{"formula": "baddeleyite-type HfO2", "case": "N(i)–Nb(Hf) complex, charge +4, C1 symmetry", "xc": "RPBE at r²SCAN's lattice", "average N–O bond length over 3 bonds to the defect N [Å]": 1.430}